Crystal, Case, Method, Remark, Result
"(Be, Ge)-codoped w-GaN with Be on 12.5% and Ge on 12.5% of cation sites", "stress-free, one quasi-random Ga36Be6Ge6N48 cell", DFT (PBEsol), the same calculation in r2SCAN+rVV10 missed its lab check, "ordinary component of the high-frequency dielectric tensor, E ⊥ c 5.83; electronic contribution-only relative permittivity ε∞,33, 3 ∥ c 6.06"
"one Cd atom on free-standing monolayer 1T-SnS2 with two S vacancies, one in each face and as close as they can be", -, r²SCAN+rVV10, this method missed its lab check, "Eb at the lowest-energy site, relative to the free atom (positive = bound) 0.79 eV; transition-state energy relative to the isolated atom, for passage through the sheet -0.04 eV; energy change on moving one Cd atom from the bulk to its most stable site 0.54 eV; energy change on moving one Cd atom from the bulk to the transition state for crossing the sheet 1.29 eV; most favorable site energy, adatom on the perfect sheet as reference -0.52 eV; relative energy of the pass-through transition state (zero: adatom on pristine sheet) 0.23 eV"
an O vacancy near the interface of amorphous HfO2 on amorphous SiO2 (model 2), "0.3 Å into the amorphous HfO2 from interface 1, total charge 0, reaction: the O vacancy + H2 → 2 H on its cations", HISS, one path at one site in one model; the H2 is bound to the site; may include a change elsewhere in the stack; the start is hardly a minimum; not checked against measurements, initial-state energy relative to the isolated neutral site and gas-phase H₂ 0.93 eV
an extra In atom in amorphous Zr2Al2O7, mean over cells' lowest sites, DFT (r2SCAN), not checked against measurements; a learned potential made the glass, transition level (3+/+) above Ev 2.51 eV
Pb-doped CaTiO₃ perovskite (2 Pb replacing Ca per 8 f.u.), "one quasi-random cell, stress-free, space group P42mc", DFT (PBEsol), not checked against measurements, "lowest zone-centre optical mode frequency (40-atom cell, LO–TO splitting neglected) 48 1/cm; maximum optical phonon frequency at Γ (40-atom cell, LO–TO splitting neglected) 808 1/cm"
Cl_O in low-density a-InGaZnO₄ (4.75 g/cm³), "Fermi level at the conduction band minimum, against ½Cl2 and ½O2", HISS, a learned potential made the glass; not checked against measurements, σ of the defect formation energy E^f over all sampled sites for q = +1 0.39 eV
"(Zn, Hf)-codoped w-Al₀.₆₇Sc₀.₃₃N with Zn on 4.17% and Hf on 4.17% of cation sites", "stress-free, one quasi-random Al28Sc16Hf2Zn2N48 cell, uniform polarization reversal through the layered hexagonal structure", r²SCAN+rVV10, not checked against measurements, "polarisation switching barrier 60.3 meV per formula unit; energy of the polarization-reversed state with respect to the starting state, for a fixed dopant arrangement 7.7 meV per formula unit; spontaneous polarization Ps (half the switched charge along c) 105.1 μC cm⁻²"
"bare tetragonal SrTiO3(001), TiO2-ended", "ordered monolayer of the amine C4H11N (R-NH2 → RNH2*, R = butyl)", r²SCAN+rVV10 on rev-vdW-DF2 geometries, this kind of calculation missed its lab check, packing density with the lower energy per molecule (3.3 vs. 4.95) 3.30 molecules/nm²
OH-terminated amorphous HfO₂ (6.7 OH nm⁻²), "Al atom (in AlCl2; bonded to 2 Cl, and to 2 O of the surface) of the adsorbed product of the step O-H* + AlCl3 → O-AlCl2* + HCl, coverage 0.84 per nm²", PBEsol ΔSCF on r²SCAN+rVV10 geometries, "its lab check passed, but had no case like this; one small patch, and a learned potential made the glass; its calibration, in a metal, may not carry over; the product may have lower forms", "EB(Al 2p3/2) (adsorbate-free surface E_vac = 0, calibrated to one experimental line) 78.57 eV"
adsorbate-free Cu(111), "surface Cu atom (bonded to 9 Cu, and to Sn of the adsorbate; level with the adsorbate-free surface's top heavy atom; one of 2 alike) beside intact adsorbed Sn(NMe2)4, coverage 0.67 per nm²", r²SCAN+rVV10, "partly dissociated, with a bond stretched by over 18%; at best metastable, as a reacted form is lower", smallest bonded Cu–Cu distance 2.49 angstrom; longest Cu–Cu bond length 2.58 angstrom; Cu–Sn bond length to the adsorbate 2.71 angstrom
Ru(0001) slab with H adatoms in threefold fcc sites at full monolayer coverage, "reacted Mo(NtBu)2(NMe2)2 (turned into C12H31MoN4 (with H from the slab, with no bond to the surface)), coverage 0.63 per nm²", r²SCAN on r²SCAN+rVV10 geometries, other products may be lower, WF after adsorption 3.08 eV
H/Si(100)-(2×1) with H-Si-Si-H dimers, "etch step (*Si)2(*SiH)Si• + SF4(g) → (*Si)2(*SiH)SiF + SF3(g) (the dangling bond taking F from SF4), 1.18 nm² cell", RPBE//r²SCAN+rVV10, not checked against measurements, adsorption energy E_ads before reaction (negative = exothermic) 0.01 eV; E(adsorbed products) − E(separated reactants) -1.08 eV